Computed values

crystal & case & theory & remark & result \\
\hline
attack of aqueous F⁻, accompanied by NH4⁺, that breaks the Si–Si bond of the Si cluster model SiH2(OH)-SiH3 & 3 extra explicit H2O, [preassociated etchant] = 1 M, associative mechanism & ωB97M-V/C-PCM//B3LYP-D4 & this method missed its lab check & ΔG of the reactant complex vs. separated reactants (25 °C) 19.6 kJ mol⁻¹; activation free energy from the separated reactants to the first transition state (Si–F bond formation) at 25 °C 39.1 kJ mol⁻¹; G_rel of the 1st intermediate (adduct, T = 25 °C, referenced to separated reactants) 29.0 kJ mol⁻¹; ΔG(separated reactants → TS2) for Si–Si bond cleavage at 25 °C 53.3 kJ mol⁻¹; G(INT2) − G(separated reactants) at 25 °C (bond broken, new group on the center) 38.3 kJ mol⁻¹; Gibbs free energy change from the separated reactants to the product complex at 25 °C -83.7 kJ mol⁻¹ \\
interstitial Sr atom in phosphosilicate glass with P/Si ratio 1/8 & charge state q = 0, lowest-energy site per supercell, averaged over supercells & DFT-r2SCAN & the glass is a bond-switching model & Bader charge of Sr 1.70 e; net spin moment 0.0 μB \\
Al-site In near the a-Al2O3/a-InGaZn4O7 interface & a-Al2O3 side, 1.7 Å from interface 2, site with 5 O nearest neighbors & DFT-HSE06 & one site in one model; shallow levels aren't counted & q for E_VBM ≤ EF ≤ E_CBM in a-InGaZn4O7 0.00 e \\
Ru(0001) with no preadsorbed species & band of the umbrella of CH3 bonded to Al (one mode per cell) at the reacting site before the step AlMe2* → AlMe* + Me* (earlier: AlMe3 monomer dissociates at its bond to Me), lateral cell size 1.0 nm² & r2SCAN+rVV10 & not checked against measurements; one Me had left the Al atom beforehand, which the equation doesn't show; other bonds also changed, which the equation doesn't show & surface-normal component of the infrared intensity per cell 10 km/mol \\